Computed values

When Ca2BiCl in R-3m is calculated with PET-MAD-S 1.6 (machine-learned potential), the single-crystal elastic constant C44 is 17.80 GPa, the ν_VRH is 0.281, the longitudinal wave velocity of the polycrystalline aggregate is 3.316 km/s, the S-wave velocity of the polycrystalline material is 1.829 km/s and the elastic Debye temperature θD is 193.3 K. We ran DFT (PBEsol) on CaBi2SnO6 in R3 (uniaxial strain ∥ [11-20]: +1%) (remark: without LO-TO splitting) and found that its highest phonon wavenumber at q = 0 (without LO–TO splitting) is 592 cm-1. We ran r2SCAN meta-GGA on ordered Sc0.5Al0.5N in P-4m2 (at 8 GPa) (remark: without LO-TO splitting) and found that its highest phonon wavenumber at q = 0 (without LO–TO splitting) is 702 cm-1. We ran BEEF-vdW on Nb3Cu2AuZn6 in Cmmm and found that its volume per atom is 15 A^3/atom. We ran r2SCAN-L on In3GaAs2Sb2 in C2/m and found that its volume per atom is 25 A^3/atom. When Cu2AgSn2 in P-3m1 is calculated with PET-OMAD-S (machine-learned potential) (remark: without LO-TO splitting), the highest phonon wavenumber at q = 0 (without LO–TO splitting) is 168 cm-1. When Mo3As2P in R32 is calculated with LAK (remark: doubtful: it includes the strain energy of another functional's geometry), the E_f is -0.3 eV/atom. We ran PET-OMat-S (machine-learned potential) on W6GeSi2 in P-62m and found that its bulk modulus is 247 GPa. We ran DFT (PBEsol) on Cs2Mg2AsSb in P4mm and found that its E_f is -0.6 eV/atom. We ran r2SCAN meta-GGA on SrNiAuZn2 in Cmcm and found that its volume per atom is 19 A^3/atom. We ran DFT-LDA on BaNiZnBr6 in P312 and found that its largest local spin magnetic moment μ_spin is 1.316 μB. When Cu2Au in Immm is calculated with PET-OMat-S (machine-learned potential), the E_f is 0.0 eV/atom.